Simulation summary

Task: estimate the r2SCAN meta-GGA result for β-Sn₃N₄ (-3% biaxial strain in the (0001) plane) (remark: doubtful).
Answer: ΔE vs. the undeformed cell 22.45 meV/atom

Q: What does PET-MAD-S 1.6 (machine-learned potential) give for cubic AlN (Fm3̄m, cubic) (+0.8% biaxial strain in the (111) plane)?
A: The ΔE vs. the undeformed cell is 1.966 meV/atom and the avg. in-plane stress (+ = tension) is 4.842 GPa.